Q: What does PBEsol give for rhombohedral Ru₃Ir₂Cu₂ (R3̄m)?
A: The volume per atom is 13.2 Å³/atom.